Calculated properties

[LAK on r2SCAN geometries] amorphous In-Ga-Zn oxide (In:Ga:Zn = 1:2:1), Ga atom (bonded to 4 O and 1 H; to 4 O without the defect; 2.06 Å from the defect) at an O vacancy with two H 2.2 and 4.7 Å away (charge +2; as one H on metal and a hydroxyl; the missing O was bonded to 2 In, 1 Ga and 1 Zn; the metals nearest to the vacant site are Zn at 2.0 Å, Ga at 2.1 Å, In at 2.5 Å, In at 2.9 Å and Ga at 3.2 Å) (remark: such values missed their lab check; a learned potential made the glass): C_Q(⁷¹Ga) = -14.2 MHz
[r2SCAN on r2SCAN+rVV10 geometries] vitreous In₂O₃, reaction In-O + CH3OH → In-OCH3 + H-O of one molecule with one In-O bond, at one 2.16 Å bond picked as typical, with the attacked In bonded to 6 O, and the leaving O to 4 In at angles of 100°, 110° and 127° to the bond (remark: the same calculation in r2SCAN+rVV10 missed its lab check on reaction energies; a learned potential made the glass; other bonds change too; the search is unsure in glasses with a metal; the molecule falls apart with no barrier; includes a lasting rearrangement of the glass): overall reaction energy from the free gas molecule and guest-free glass to the product (negative if downhill) = 3.57 eV
[dielectric-dependent r2SCAN hybrid on r2SCAN geometries] Si in Fd3̄m, cubic, interstitial Cr at the Frank partial of vacancy type, Burgers vector 1/3⟨111⟩, line along ⟨110⟩, fault plane (111), core structure: 5/7 ring, with every atom fourfold, one defect per 15.4 Å of line (remark: the same calculation in r2SCAN missed its lab check): defect–dislocation binding energy for q = +1, positive for attraction = 0.51 eV
[PBEsol ΔSCF on r2SCAN+rVV10 geometries] adsorbate-free wurtzite-type ZnO(101̄0), Si atom (in C4H13N2Si; bonded to H and 2 N, and to O of the surface) of the adsorbed product of the step SiH(NMe2)3 → SiH(NMe2)2* + NMe2*, coverage 0.75 per nm² (remark: its lab check passed, but had no case like this; the product may have lower forms): Si 2p3/2 BE (vs. E_vac of the adsorbate-free surface, one-point calibration to experiment) = 107.04 eV
[HSE06] interstitial oxygen near the interface between amorphous Al₂O₃ and the underlying amorphous SiO₂, 2.6 Å into the amorphous Al2O3 from interface 1, bonded to 1 Al + 1 Si at charge +1, bonded to 1 Al + 1 Si at charge -2 (remark: one site in one model; the glass itself may hold the carrier; includes a wider rearrangement of the stack; the defect moves or rebonds away from this site; not converged with the cell's size; its depth differs with its charge; this method missed its lab check): thermodynamic transition level ε(+1/-1) relative to the valence band maximum of amorphous Al₂O₃ = 0.92 eV, (+1/-1) charge transition level below the CBM of amorphous Al₂O₃ = 4.51 eV, thermodynamic transition level ε(+1/-1) relative to the valence band maximum of amorphous SiO₂ = 1.45 eV, (+1/-1) charge transition level below the CBM of amorphous SiO₂ = 6.03 eV
[r²SCAN] OsAl in Pm-3m, Ti migration by the vacancy mechanism, starting from Ti on Os's site and a vacancy of Os, whose lowest pair has Ti moved to Al's site (remark: this method missed its lab check; an upper bound): activation energy of diffusion at a fixed vacancy concentration = 2.61 eV
[DD-PBE0 on HSE06 geometries] wurtzite AlN in P63mc, Zn on Al's site next to a vacancy of N, charge -1, spin 1/2, about Cs symmetry, nucleus: Zn with 3 N at 2.03 to 2.09 Å, part of the defect, 2.86 Å from the atom with the most spin (remark: the isotropic part lacks core polarization): isotropic hyperfine coupling constant of ⁶⁷Zn = 62.9 MHz, ⁶⁷Zn dipolar hyperfine coupling T (A∥ = a_iso + 2T) = 4.60 MHz
[DD-r2SCAN] 4H-SiC in P6₃mc, hexagonal, interstitial hydrogen atom next to vanadium replacing silicon, in its lowest form at each charge (remark: not checked against measurements): relaxation volume in charge state 0 = 8.1 Å3, strain derivative of the formation energy in charge state 0 under tensile biaxial strain in the (001) plane = -264 meV/%, rate of change of the formation energy with uniaxial-stress tensile strain along [100], q = 0, lowest value over orientations = -111 meV/%, maximum ∂E_form/∂ε over orientations, uniaxial tension along [100] with lateral relaxation, charge state 0 = -102 meV/%
[RPBE//rev-vdW-DF2] reaction AlH(CH3)2* → Al(CH3)2* + H* on Al-terminated θ-CuAl2(001) precovered with 2.2 Me-amd per nm², 1.83 nm² cell, Me-amd: N,N'-dimethylacetamidinate (remark: the layer has a lower arrangement that the search missed): energy barrier for the surface reaction from the adsorbed initial state = 0.57 eV, activation barrier for the back reaction starting from separately adsorbed products = 0.05 eV, Ea,app (from the gas-phase reactant) = -0.24 eV
[RPBE] single copper adatom on Ta(110) whose surface layer is a quarter Mn (remark: not checked against measurements; the clean slab's structure differs between functionals; the added element's arrangement is assumed): lowest-barrier direction's hop activation energy = 0.495 eV, adatom–surface atom exchange barrier, Eex = 1.082 eV
[r²SCAN] amorphous Ga-Zn-O with Ga:Zn = 5:1, O atom (bonded to 2 Ga and 1 Zn; 3.92 Å from the defect) at an O vacancy (charge 0; the missing O was bonded to 3 Ga; nearest metals Ga at 1.5 Å, Ga at 1.7 Å, Ga at 2.4 Å, Ga at 3.1 Å and Ga at 3.4 Å) (remark: not checked against measurements; a learned potential made the glass; with the core hole its sign may differ): initial-state O 1s binding energy relative to the average for oxygen in the defect-free film = -0.61 eV, initial-state O 1s core-level shift (CLS) from the same atom's binding energy in the pristine structure = -0.28 eV
[RPBE//rev-vdW-DF2] the reaction Co(tmeda)Cl2* + BH2* → Co(tmeda)Cl* + BH2Cl* on Co(0001), tmeda: tetramethylethylenediamine (remark: a bond is so stretched that an adsorbate may be little more than its pieces; the barrier may be far too high, as the path may not begin at the reactant's lowest pose; the path's real top is probably higher; only an estimate, as no saddle converged; further bonds break past the saddle): activation energy relative to the separately adsorbed reactants = 1.89 eV
[r2SCAN ΔSCF] amorphous In-Zn oxide (In:Zn = 2:1), metal atom (of those within 4 Å) whose 1s level changes most at an O vacancy (charge +2) (remark: not checked against measurements; a learned potential made the glass; some sites include a lasting rearrangement of the glass): 1σ width of the Zn 2p core-level shift (CLS) distribution for the 11 sites where that species is Zn = 0.34 eV
[HSE06-D3(BJ)//r2SCAN+rVV10 with a ωB97M-V cluster correction] Ge(001)-(2×1) with all other surface sites capped by Cl, reaction SiH3Cl(g) → SiH2Cl* + H* (dissociative adsorption) at the two atoms of one dimer (bare Ge and bare Ge), 2.56 nm² cell (remark: not checked against measurements): pre-reaction adsorption energy, negative when bound = -0.63 eV, reaction energy with the separated reactants as the zero of energy, to the product = -1.84 eV
[r2SCAN+rVV10//rev-vdW-DF2] reaction Al(CH3CH(CH2)CH3)(dmap)* → Al(dmap)* + CH3CH(CH2)CH3* on Al/Cu-terminated η2-CuAl(001) (axes b < c < a), dmap: 1-dimethylamino-2-propoxide (remark: the same calculation in rev-vdW-DF2 missed its lab check): energy barrier for the surface reaction from the adsorbed initial state = 0.87 eV
[r2SCAN+rVV10] Mg_5 adsorbed on pristine β-Si₃N₄(0001), lowest heaped or upright form (remark: an atom lies within the surface; the surface is metastable, as it has a lower form): r_min(Mg-Mg) within the cluster = 3.20 angstrom, shortest bond length to surface N = 2.06 angstrom, overall charge state of the cluster from Bader charge analysis = 6.65 e, sum of the Hirshfeld spin moments of the cluster atoms = 0.1 Bohr magnetons, adhesion energy relative to the free cluster frozen in its supported geometry (positive = bound) = 13.89 eV
[transition-state theory on r2SCAN+rVV10 with PBEsol's prefactor] stepped Rh(100) surface with a single Au adatom at a close-packed step (remark: this method missed its lab check on barriers; the program warned about an electronic state; the slab's magnetism may be an artefact): step-edge diffusion hop rate per path along the lower side of the step at 25 °C = 650000 s⁻¹, step-edge diffusion hop rate per path along the lower side of the step at 100 °C = 1.4e+07 s⁻¹, step-edge diffusion hop rate per path along the lower side of the step at 250 °C = 4.4e+08 s⁻¹, step-edge diffusion hop rate per path along the lower side of the step at 400 °C = 3e+09 s⁻¹
[harmonic transition-state theory on RPBE//rev-vdW-DF2] cyclo[CH₂CH₂CH₂CH₂CH₂CH]* → cyclo[CH₂CH₂CH₂CH₂CHCH]* + H* on the Si/Ti-terminated C54-TiSi₂(131) surface (axes a < b < c): decadic logarithm of the forward rate coefficient in s⁻¹ at 200 °C = 5.5, decadic logarithm of the forward rate coefficient in s⁻¹ at 300 °C = 7.0, decadic logarithm of the forward rate coefficient in s⁻¹ at 400 °C = 8.0, log10 of the reverse reaction rate per site in s⁻¹ at unit coverages and 300 °C = 10.9
[r²SCAN] amorphous In-Ga-O with In:Ga = 1:2, O atom (of a hydroxyl; neighbours Ga at 2.01 Å (which has 5 O), In at 2.20 Å (6 O); H at 0.973 Å; 0.97 Å from the defect) at interstitial H (charge -1; as a hydroxyl; nearest metals Ga at 2.4 Å, Ga at 2.6 Å, In at 2.7 Å, Ga at 2.9 Å and In at 2.9 Å) (remark: such values missed their lab check; a learned potential made the glass; metals trap two of the electrons, and in HSE06 such forms are almost never as stable as charge +1; includes a lasting rearrangement of the glass): C_Q (e²qQ/h) of ¹⁷O = -6.73 MHz, EFG asymmetry parameter η = 0.30
[HSE06 on r2SCAN geometries] amorphous In-Ga-Zn oxide (In:Ga:Zn = 2:1:3), Zn atom (bonded to 4 O; 3.38 Å from the defect) at an O vacancy (charge +2; the missing O was bonded to 1 Ga and 3 Zn; nearest metals Zn at 2.3 Å, Zn at 2.4 Å, Zn at 2.6 Å, Ga at 3.0 Å and Zn at 3.4 Å) (remark: such values missed their lab check; a learned potential made the glass): ⁶⁷Zn C_Q = 14.4 MHz
[harmonic transition-state theory on r2SCAN+rVV10//rev-vdW-DF2] bond scission in Co(CO)₄* to give Co(CO)₃* and CO* on Si-terminated CoSi₂(111) with a pre-existing H adlayer of 8.1 atoms per nm², 1.12 nm² cell (remark: the same calculation in rev-vdW-DF2 missed its lab check on clean surfaces' barriers; the layer has a lower arrangement that the search missed; may be too fast, as any rise to the separated fragments isn't counted): decadic logarithm of the forward rate coefficient in s⁻¹ at 200 °C = 5.9, decadic logarithm of the forward rate coefficient in s⁻¹ at 300 °C = 7.2, decadic logarithm of the forward rate coefficient in s⁻¹ at 400 °C = 8.1, log10 of the probability of reaction per impinging gas molecule at 300 °C, provided the layer does not block it = 0.0
[PBEsol on HSE06 geometries] wurtzite GaN in P6₃mc, hexagonal, Mn_Ga-As_N complex, charge 0, spin 2, about C3v symmetry, nucleus: Ga with 4 N at 1.92 to 1.99 Å, 2.8 Å from the atom with the most spin, mean of 3 alike (remark: the isotropic part lacks core polarization): A_iso(⁶⁹Ga) = 8.04 MHz, axial hyperfine coupling constant b of ⁶⁹Ga (with A∥ = a + 2b) = 0.66 MHz
[r2SCAN+rVV10] Mg-Hf codoped zincblende Al₀.₆₇Sc₀.₃₃N with 4.17% and 4.17% of the cations replaced, respectively, stress-free, one quasi-random Al28Sc16Hf2Mg2N48 cell: average AIM (Bader) charge of Al = 2.48 e, average AIM (Bader) charge of Sc = 1.86 e, average AIM (Bader) charge of Mg = 1.69 e, average AIM (Bader) charge of Hf = 2.29 e, average AIM (Bader) charge of N = -2.23 e
[rev-vdW-DF2] ScI₃ adsorbed on (111)-oriented, Al/Sc-terminated Al₃Sc after predeposition of 16.4 Al atoms per nm², 1.16 nm² cell (remark: the surface itself rearranges): shortest Sc-Al distance (adsorbate Sc, surface Al) = 2.88 angstrom, shortest I-Al distance (adsorbate I, surface Al) = 2.67 angstrom, maximum Sc-I bond length within the adsorbate = 2.96 angstrom